## gaseous Zr(OMe)3(OSiMe3), name: trimethoxo(trimethylsiloxo)zirconium
ωB97M-V//ωB97X-D3(BJ) results
remark: not checked against measurements; the ion is at best metastable
adiabatic electron affinity EA_ad: -0.38 eV
vertical electron detachment energy of the anion: 0.96 eV

## cassiterite (SnO₂), Cd dopant on a Sn site, charge 0, spin 1, about D2h symmetry, nucleus: Cd with 6 O at 2.12 to 2.15 Å, part of the defect, 2.15 Å from the atom with the most spin
DD-PBE0 on HSE06 geometries results
N↑ − N↓ in the atom's Voronoi cell: 0.238 electrons

## monoclinic HfO₂ in P2₁/c, H–Nb complex (Hᵢ–Nb(Hf)), charge -1, spin 1/2, about C1 symmetry, nucleus: Hf with 7 O at 2.07 to 2.26 Å, 3.5 Å from the atom with the most spin
PBEsol on HSE06 geometries results
N↑ − N↓ in the atom's Voronoi cell: 0.010 electrons

## AlSb (F-43m) with O on 6.25% of the Sb sites (1.1×10²¹ cm⁻³), periodic array of neutral dopants, at the undoped r2SCAN+rVV10 lattice, site symmetry 3m, no spin-orbit coupling
HSE06 on r²SCAN geometries results
remark: not checked against measurements
theoretical undoped host band gap: 1.738 eV